formula  symmetry  functional  BTE-calculated a-axis lattice thermal conductivity κ_L at room temperature at the HSE06 level [W/m·K]  κ_ph,b (300 K, HSE06 BTE) [W/m·K]  HSE06 lattice thermal conductivity κ_lat in the c direction at room temperature from the phonon Boltzmann equation [W/m·K]  cutoff MFP giving half of the total lattice thermal conductivity at room temperature by the BTE with the HSE06 hybrid functional [nm]  average lattice thermal conductivity without isotope scattering at room temperature from the Boltzmann transport equation using HSE06 [W/m·K]  relative contribution of four-phonon processes to the scattering of heat-carrying modes at room temperature, from the Boltzmann transport equation with HSE06 [%]  measured
chalcopyrite CuGaTe2  #122  HSE06  9.78  9.78  10.24  159.7  10.11  15.1  thermal conductivity 0.064 W/(cm K) (chalcopyrite)
GeO  P212121  HSE06  2.71  2.67  2.86  17.8  2.79  5.2  -
karrooite (MgO5Ti2)  #63  HSE06  10.94  9.15  9.70  72.9  9.97  6.9  -
CuGaSeS  I212121  HSE06  6.30  6.61  6.71  149.4  6.59  13.2  -
MgHgTe2  R3m  HSE06  2.79  2.79  2.01  58.1  2.55  28.2  -
Ba2LuO6Sb  #225  HSE06  4.82  4.82  4.82  9.2  4.83  20.0  -
LaGeBO5  P31  HSE06  2.59  2.59  4.90  24.8  3.41  6.7  -
B6Ge2O16Sr3  #2  HSE06  3.43  2.00  3.79  24.1  3.08  10.0  -